At the PET-OMAD-S (machine-learned potential) level, monoclinic Tl2Ga2SeTe2S in Pm shows a formation energy of -0.43 eV per atom.
At the PBEsol level, the (11-20) surface of TiWC in P3m1 (6.0 Å film) shows a surface energy of 3.65 J/m².
At the WC level, rhombohedral In2CO in R3m (remark: doubtful: it includes the strain energy of another functional's geometry) shows a formation energy of -0.06 eV per atom.
At the PBE level, the (001) surface of rock-salt TiC in Fm-3m (12.9 Å film) shows a surface energy of 1.68 J/m². Experiment gives TiC (Fm-3m) a mean surface energy of 1.19 J/m² (face).
According to r2SCAN, substitutional In on the Cd site (InCd) (next to 6 S) in rhombohedral ordered CdS0.75Te0.25 in R-3m (on 1 of 16 sublattice sites) has a lattice constant a of 3.968 Å, a lattice constant c of 39.22 Å, a mean distance from the doped site to its 6 nearest neighbours of 2.726 Å and a change in volume per atom of 0.700 %.
At the MACE-MPA-0 (machine-learned potential) level, Pt2Mo-type MoNi2(110) in Immm (4.2 Å thick film) shows a surface energy of 1.98 J/m².
At the SevenNet-l3i5 (machine-learned potential) level, InN in F-43m shows a highest zone-centre vibration of the computed cell of 554.5 cm⁻¹.
At the PBE level, substitutional Cu on the Ca site (CuCa) (site 3 of 3) in rhombohedral alite (Ca3SiO5) (on 1 of 9 sublattice sites) shows a net spin moment of the cell of 1 μB and a largest spin moment on one atom of 0.518 μB.